First-principles data

HfTiS4 (C2/m), sheet, 2 layers | HSE06+D3 | mean nearest-neighbor separation 2.443 Å | vertical height h between the lowest and highest atoms 8.881 Å | average interlayer distance d 6.005 Å
MgCd₂S₃(100) surface (Cmc2₁, no. 36), 18.4-Å-thick slab | HSE | mean nearest-neighbor separation 2.467 Å | geometric slab thickness excluding atomic radii 16.58 Å | minimum interatomic distance 2.421 Å
BaAuIn₂Ge(100) surface (I4mm, no. 107), 4.7-Å-thick slab | r²SCAN | mean nearest-neighbor separation 2.842 Å | geometric slab thickness excluding atomic radii 2.857 Å | minimum interatomic distance 2.605 Å
Y₆RhZn₅(010) surface (Cmmm, no. 65), 22.2-Å-thick slab | r²SCAN | mean nearest-neighbor separation 2.990 Å | geometric slab thickness excluding atomic radii 19.94 Å | minimum interatomic distance 2.857 Å
FeHgO(100) surface (C2/m, no. 12), 4.3-Å-thick slab | GGA-PBEsol | mean nearest-neighbor separation 2.157 Å | geometric slab thickness excluding atomic radii 2.570 Å | minimum interatomic distance 1.816 Å
ordered InP₀.₅As₀.₅(112̄0) surface (P6̄m2, no. 187), 9.7-Å-thick slab | r²SCAN | mean nearest-neighbor separation 2.651 Å | geometric slab thickness excluding atomic radii 8.637 Å | minimum interatomic distance 2.566 Å
Pd₅Sn(100) surface (C2/m, no. 12), 8.3-Å-thick slab | r²SCAN | mean nearest-neighbor separation 2.717 Å | geometric slab thickness excluding atomic radii 6.797 Å | minimum interatomic distance 2.693 Å
WCuAl(0001) surface (P3₁12, no. 151), 8.5-Å-thick slab | r²SCAN | mean nearest-neighbor separation 2.555 Å | geometric slab thickness excluding atomic radii 6.766 Å | minimum interatomic distance 2.474 Å
La₃Mn₂N₅(010) surface (Immm, no. 71), 5.6-Å-thick slab | GGA-PBEsol (remark: not the ground state) | mean nearest-neighbor separation 2.031 Å | geometric slab thickness excluding atomic radii 4.004 Å | minimum interatomic distance 1.707 Å
Au₃In₃Sn₂(110) surface (Pmm2, no. 25), 4.8-Å-thick slab | GGA-PBEsol | mean nearest-neighbor separation 2.920 Å | geometric slab thickness excluding atomic radii 2.789 Å | minimum interatomic distance 2.763 Å
VNiGe(001) surface (P2₁/m, no. 11), 20.1-Å-thick slab | r²SCAN | mean nearest-neighbor separation 2.401 Å | geometric slab thickness excluding atomic radii 18.03 Å | minimum interatomic distance 2.309 Å
SrTaIr₂Al(100) surface (I4̄m2, no. 119), 4.2-Å-thick slab | r²SCAN | mean nearest-neighbor separation 2.561 Å | geometric slab thickness excluding atomic radii 2.670 Å | minimum interatomic distance 2.407 Å